Computed values

| Crystal | Symmetry | Case | Theory | Remark | Surface energy [J/m2] | lab value |
|---|---|---|---|---|---|---|
| KMgSbCl6 | P312 | (11-20) surface, 10.0 Å film | SCAN+rVV10 | doubtful: it includes the strain energy of another functional's geometry | 0.2 | - |
| V5MoFe4(1 1 0) surface | P4/mmm, tetragonal | 8.2 Å slab | vdW-DF2 | doubtful: it includes the strain energy of another functional's geometry | 2.1 | - |
| InGa2AsSb2 | Imm2 | (010) surface, 12.9 Å film | HISS | doubtful: it includes the strain energy of another functional's geometry | 0.6 | - |
| SrZn2AlSi(1 0 0) surface | I4mm, tetragonal | 6.4 Å slab | PET-MAD-S 1.6 (machine-learned potential) | - | 1.0 | - |
| ZrTi4Ir(0 1 0) surface | C2/m, monoclinic | 6.7 Å slab | PET-OMat-S (machine-learned potential) | - | 1.7 | - |
| Ca3InGa | Cmcm | (001) surface, 5.3 Å film | DFT (r2SCAN) | - | 0.6 | - |
| CoCrP2(0 0 1) surface | P21/m, monoclinic | 17.3 Å slab | DFT-LDA | doubtful: it includes the strain energy of another functional's geometry | 2.3 | - |
| CaMgIn | P4/nmm | (100) surface, 13.3 Å film | HISS | doubtful: it includes the strain energy of another functional's geometry | 0.8 | - |
| ZrPbO4 | I41md | (110) surface, 9.8 Å film | DFT (r2SCAN) | - | 1.2 | - |
| Mo3N2(10-11) surface | R-3m, rhombohedral | 4.9 Å slab | mBEEF | doubtful: it includes the strain energy of another functional's geometry | 2.3 | - |
| zincblende indium phosphide(1 1 0) surface | - | 6.2 Å slab | PET-OMat-S+D3(BJ) (machine-learned potential) | - | 0.8 | surface energy 0.86 J/m² ((110) face, fracture surface energy) |
| ZnInGa(0 0 1) surface | C2/m, monoclinic | 17.9 Å slab | rev-vdW-DF2 | doubtful: it includes the strain energy of another functional's geometry | 0.8 | - |
| CuFeSb(11-20) surface | R3m, rhombohedral | 6.1 Å slab | hybrid DFT (HSE06) | doubtful: it includes the strain energy of another functional's geometry | 0.8 | - |
| Mg2ZnO3(0 1 0) surface | Cmmm, orthorhombic | 19.1 Å slab | DFT (PBEsol) | - | 0.9 | - |
| Pt2Ag5(0 0 1) surface | C2/m, monoclinic | 12.4 Å slab | DFT (r2SCAN) | - | 1.2 | - |
| TaCu2Zn3(1 1 0) surface | P4/mmm, tetragonal | 8.0 Å slab | PET-MAD-S 1.6 (machine-learned potential) | - | 1.8 | - |
| Sr2P | Fd-3m | (110) surface, 11.0 Å film | MS-B86bl | doubtful: it includes the strain energy of another functional's geometry | 0.6 | - |
| TiIr(0 1 0) surface | Cmcm, orthorhombic | 4.1 Å slab | DFT (PBEsol) | doubtful: the cells may differ in a second way, such as a distortion that only some of them made, so their differences needn't come from the stated change | 2.4 | - |
| CaAuIn(1 0 0) surface | Pnma, orthorhombic | 14.6 Å slab | hybrid DFT (HSE06) | doubtful: it includes the strain energy of another functional's geometry | 0.9 | - |
| IrGe(1 0 0) surface | Pnma, orthorhombic | 11.1 Å slab | DFT (r2SCAN) | - | 2.2 | - |
| Pd2Te3(10-10) surface | R-3, rhombohedral | 8.1 Å slab | MACE-MPA-0 (machine-learned potential) | - | 0.4 | - |
| yttrium fluoride (YF3) | P-3c1, trigonal | (0001)-oriented surface, 10.4 Å slab | DFT (PBEsol) | - | 0.5 | - |
| Cr4Ni(0 1 0) surface | Fmmm, orthorhombic | 7.7 Å slab | DFT (PBEsol) | - | 3.3 | - |
| Ba3RuN3(0001) surface | P63/m, hexagonal | 8.2 Å slab | DFT (r2SCAN) | - | 0.6 | - |